Simulation summary

the reaction Al(CH3)* + H* → Al* + CH4* on Mo(321) by optB88-vdW//rev-vdW-DF2 (remark: the same calculation in rev-vdW-DF2 missed its lab check; a lower path, on which other bonds change too, may exist) => activation barrier from the separately adsorbed reactants 1.88 eV
reaction Ru(C6H6)(chd)* + O* → Ru(cyclo[CH2CHCHCHCHCH])(C6H6)* + OH* on Ru(10-15), chd: 1,3-cyclohexadiene by optB88-vdW//rev-vdW-DF2 (remark: the same calculation in rev-vdW-DF2 missed its lab check) => activation barrier from the separately adsorbed reactants 1.85 eV